- bare TiN(100) versus amorphous SiO₂ with 4.1 OH per nm², initial uptake of MoOCl4 after the inhibitor acetylacetone (enol) (100 Pa; a layer with a one-molecule gap in each cell wherever it stays), gas-phase precursor at a pressure of 10 Pa: transition-state theory on optB88-vdW//r2SCAN+rVV10 (no better than guessing on published processes) (remark: r2SCAN+rVV10 missed its lab check on sticking probabilities; first steps on ideal surfaces, not a film's selectivity; one patch of a glass that a learned potential made; the slab has a lower form; this approach missed its lab check on selectivity; uptake on TiN(100) may be too high) log10 of the uptake rate on TiN(100) over that on SiO₂ at 250 °C 1.1, log10 of the uptake rate on TiN(100) over that on SiO₂ at 400 °C 1.9